According to r²SCAN+rVV10, triclinic barium arsenide (Ba₂₀As₁₁) (space group P1̄) has an average Bader volume per Ba atom of 35.9 Å^3 and an average Bader volume per As atom of 52.0 Å^3.

According to DFT-r2SCAN, monoclinic gold antimonide (Au₂Sb) (space group C2/m) has an average Bader volume per Au atom of 21.8 Å^3 and an average Bader volume per Sb atom of 22.2 Å^3.

At the DFT-r2SCAN level, Ni4Al (space group Imma) shows an average Bader volume per Ni atom of 12.4 Å^3 and an average Bader volume per Al atom of 5.3 Å^3.

At the DFT-r2SCAN level, BaB2O4 (space group Imma) shows an average Bader volume per Ba atom of 22.5 Å^3, an average Bader volume per B atom of 1.2 Å^3 and an average Bader volume per O atom of 13.3 Å^3.

At the DFT-r2SCAN level, hexagonal Zr₃CoIr₂Al₃ intermetallic (space group P6̄2m) shows an average Bader volume per Zr atom of 13.5 Å^3, an average Bader volume per Co atom of 25.5 Å^3, an average Bader volume per Ir atom of 28.7 Å^3 and an average Bader volume per Al atom of 9.2 Å^3.

At the DFT-r2SCAN level, cubic Cr1 P1 S1 (space group P2₁3) shows an average Bader volume per Cr atom of 10.4 Å^3, an average Bader volume per P atom of 18.8 Å^3 and an average Bader volume per S atom of 20.0 Å^3.

At the DFT-r2SCAN level, orthorhombic I1 Np1 O5 (space group Pna2₁) shows an average Bader volume per Np atom of 15.8 Å^3, an average Bader volume per I atom of 18.6 Å^3 and an average Bader volume per O atom of 16.3 Å^3.

According to r²SCAN+rVV10, triclinic C₁₁H₁₃NO₃S (space group P1̄) has an average Bader volume per C atom of 9.4 Å^3, an average Bader volume per H atom of 6.5 Å^3, an average Bader volume per O atom of 18.7 Å^3, an average Bader volume per N atom of 11.2 Å^3 and an average Bader volume per S atom of 5.9 Å^3.

At the r²SCAN+U level, Rb2PuBr4Cl2 (space group C2/m) shows an average Bader volume per Rb atom of 30.5 Å^3, an average Bader volume per Pu atom of 18.6 Å^3, an average Bader volume per Br atom of 40.8 Å^3 and an average Bader volume per Cl atom of 34.3 Å^3.

According to r²SCAN+rVV10, monoclinic Cl1 I1 Y1 (space group C2/m) has an average Bader volume per Y atom of 18.1 Å^3, an average Bader volume per I atom of 45.8 Å^3 and an average Bader volume per Cl atom of 30.0 Å^3.

At the r²SCAN+rVV10 level, Rb2RhBr2Cl4 (space group I4/mmm) shows an average Bader volume per Rb atom of 26.4 Å^3, an average Bader volume per Rh atom of 13.1 Å^3, an average Bader volume per Br atom of 32.3 Å^3 and an average Bader volume per Cl atom of 28.4 Å^3.

At the DFT-r2SCAN level, monoclinic Y₂AuGa₂ intermetallic (space group C2/m) shows an average Bader volume per Y atom of 16.8 Å^3, an average Bader volume per Au atom of 27.9 Å^3 and an average Bader volume per Ga atom of 24.1 Å^3.

At the DFT-r2SCAN level, orthorhombic La₃RhGa₂ intermetallic (space group Pnma) shows an average Bader volume per La atom of 26.6 Å^3, an average Bader volume per Rh atom of 24.4 Å^3 and an average Bader volume per Ga atom of 30.0 Å^3.

According to DFT-r2SCAN, Li4DyEr3S8 (space group R-3m) has an average Bader volume per Li atom of 3.9 Å^3, an average Bader volume per Dy atom of 15.2 Å^3, an average Bader volume per Er atom of 14.4 Å^3 and an average Bader volume per S atom of 30.8 Å^3.

According to r²SCAN+U, MnIn2O5 (space group Pnma) has an average Bader volume per Mn atom of 6.7 Å^3, an average Bader volume per In atom of 11.9 Å^3 and an average Bader volume per O atom of 12.1 Å^3.

According to DFT-r2SCAN, CaMg14Co (space group Pm) has an average Bader volume per Ca atom of 15.5 Å^3, an average Bader volume per Mg atom of 21.5 Å^3 and an average Bader volume per Co atom of 45.9 Å^3.

At the DFT-r2SCAN level, orthorhombic potassium cadmium fluoride (K₂CdF₄) (space group Pbam) shows an average Bader volume per K atom of 18.7 Å^3, an average Bader volume per Cd atom of 15.1 Å^3 and an average Bader volume per F atom of 16.2 Å^3.

At the r²SCAN+rVV10 level, monoclinic sodium holmium chloride (Na₃HoCl₆) (space group P2₁/c) shows an average Bader volume per Na atom of 9.5 Å^3, an average Bader volume per Ho atom of 14.4 Å^3 and an average Bader volume per Cl atom of 33.0 Å^3.

At the r²SCAN+rVV10 level, C18H11BF2N2O2 (space group P21) shows an average Bader volume per C atom of 10.3 Å^3, an average Bader volume per H atom of 6.2 Å^3, an average Bader volume per B atom of 1.1 Å^3, an average Bader volume per O atom of 14.7 Å^3, an average Bader volume per N atom of 11.9 Å^3 and an average Bader volume per F atom of 16.3 Å^3.

At the DFT-r2SCAN level, tetragonal strontium zirconium nitride (SrZrN₂) (space group I4₁/amd) shows an average Bader volume per Sr atom of 15.2 Å^3, an average Bader volume per Zr atom of 12.3 Å^3 and an average Bader volume per N atom of 15.8 Å^3.

At the DFT-r2SCAN level, tetragonal Y₂Pt₂Au intermetallic (space group P4/mbm) shows an average Bader volume per Y atom of 14.3 Å^3, an average Bader volume per Pt atom of 25.4 Å^3 and an average Bader volume per Au atom of 26.6 Å^3.

According to DFT-r2SCAN, monoclinic actinium ruthenium oxide (Ac₃Ru₂O₁₀) (space group C2/m) has an average Bader volume per Ac atom of 20.6 Å^3, an average Bader volume per Ru atom of 9.4 Å^3 and an average Bader volume per O atom of 13.0 Å^3.

According to DFT-r2SCAN, monoclinic palladium copper antimonide (Pd₆CuSb) (space group C2/m) has an average Bader volume per Pd atom of 15.5 Å^3, an average Bader volume per Cu atom of 11.7 Å^3 and an average Bader volume per Sb atom of 16.5 Å^3.

At the DFT-r2SCAN level, tetragonal NbNiRhZn intermetallic (space group I4̄m2) shows an average Bader volume per Nb atom of 13.0 Å^3, an average Bader volume per Ni atom of 12.8 Å^3, an average Bader volume per Rh atom of 17.3 Å^3 and an average Bader volume per Zn atom of 11.9 Å^3.

At the DFT-r2SCAN level, NaAgGa2S4 (space group I-4) shows an average Bader volume per Na atom of 9.7 Å^3, an average Bader volume per Ag atom of 23.2 Å^3, an average Bader volume per Ga atom of 12.6 Å^3 and an average Bader volume per S atom of 29.9 Å^3.

At the DFT-r2SCAN level, monoclinic TiTa₃Nb intermetallic (space group C2/m) shows an average Bader volume per Ti atom of 11.4 Å^3, an average Bader volume per Ta atom of 20.0 Å^3 and an average Bader volume per Nb atom of 17.9 Å^3.

According to DFT-r2SCAN, X1-lanthanum monosilicate has an average Bader volume per La atom of 19.0 Å^3, an average Bader volume per Si atom of 2.9 Å^3 and an average Bader volume per O atom of 15.4 Å^3.

At the DFT-r2SCAN level, Nb2BC (space group Cmcm) shows an average Bader volume per Nb atom of 12.3 Å^3, an average Bader volume per B atom of 10.0 Å^3 and an average Bader volume per C atom of 11.5 Å^3.

At the r²SCAN+rVV10 level, tetragonal sodium cerium selenide (NaCeSe₄) (space group P4/nbm) shows an average Bader volume per Na atom of 9.7 Å^3, an average Bader volume per Ce atom of 20.2 Å^3 and an average Bader volume per Se atom of 30.1 Å^3.

At the r²SCAN+rVV10 level, PbIrCl6 (space group P-1) shows an average Bader volume per Pb atom of 22.8 Å^3, an average Bader volume per Ir atom of 13.9 Å^3 and an average Bader volume per Cl atom of 27.0 Å^3.

At the DFT-r2SCAN level, orthorhombic SrCa₅ intermetallic (space group Cmmm) shows an average Bader volume per Sr atom of 32.3 Å^3 and an average Bader volume per Ca atom of 47.9 Å^3.

At the DFT-r2SCAN level, monoclinic barium copper phosphide (BaCuP₂) (space group P2/m) shows an average Bader volume per Ba atom of 26.1 Å^3, an average Bader volume per Cu atom of 15.6 Å^3 and an average Bader volume per P atom of 26.1 Å^3.